crystal  space group  theory  least direct gap by G0W0 from r2SCAN [eV]  excess of the least direct gap over the band gap by G0W0 from r2SCAN [eV]
GaAl(OH)2F4  Imma  G₀W₀@r²SCAN  9.54  0.00
monoclinic AlTaO4 (aluminum tantalate)  C2/m, #12  G₀W₀@r²SCAN  7.02  0.31